DFT results

r²SCAN+U gives GaCrF4 [C2/c, monoclinic] a m_e*[001] of 1.3 mₑ and an electron effective mass along [010] of 1.4 mₑ.

r2SCAN gives RbCaH2F [P4/mmm, tetragonal] a m_e* (∥ ab) of 0.46 mₑ and a m_e*[001] of 0.69 mₑ.

r²SCAN+rVV10 predicts that dashkovaite (magnesium formate dihydrate) has an electron m* at 6° relative to the a–b plane normal of 3.3 mₑ, an electron effective mass m_e* at 6° from a of 5.9 mₑ and an electron effective mass along [010] of 5.9 mₑ.

r²SCAN+rVV10 gives SnSb2Te4 [R-3m, rhombohedral] a m_e* (∥ ab) of 0.12 mₑ and a m_e*[001] of 0.47 mₑ.

r2SCAN gives K2CuHgF6 [I4/m, tetragonal] a m_e* (∥ ab) of 2.3 mₑ and a m_e*[001] of 2.6 mₑ.

r²SCAN+rVV10 predicts that CsNa2Sb [Pmmn] has a m_e*[001] of 0.15 mₑ, an effective electron mass in the a direction of 0.18 mₑ and an electron effective mass along [010] of 0.20 mₑ.

r2SCAN predicts that La4Cu6MnS10 [P-1, triclinic] has a m_e* (23° from a*) of 3.5 mₑ, an electron effective mass m_e* (8° off the b-axis) of 6.9 mₑ and an electron effective mass at 10° from [101] of 11 mₑ.

r²SCAN+rVV10 gives RhPBr2 [P3m1, trigonal] a m_e* (∥ ab) of 0.46 mₑ and a m_e*[001] of 0.70 mₑ.

r²SCAN+rVV10 gives Cs3Ba2USe6 [C2/m, monoclinic] an electron effective mass along [010] of 4.5 mₑ, an electron effective mass m_e* at 2° from a of 11 mₑ and an electron m* at 2° relative to the a–b plane normal of 17 mₑ.

r²SCAN+rVV10 predicts that C16H13ClN2O3 [Cc] has a m_e* (15° from a*) of 1.6 mₑ, an electron effective mass along [010] of 3.6 mₑ and an electron effective mass in a direction tilted 15 degrees from the c axis of 16 mₑ.

r²SCAN+U gives Ag2CoF4 [Pbca, orthorhombic] an electron effective mass along [010] of 0.45 mₑ, an effective electron mass in the a direction of 0.57 mₑ and a m_e*[001] of 0.58 mₑ.

r2SCAN gives sodium trihydrogen selenite [P21/c, monoclinic] a m_e* (12° from a*) of 1.2 mₑ, an electron effective mass in a direction tilted 12 degrees from the c axis of 2.0 mₑ and an electron effective mass along [010] of 3.1 mₑ.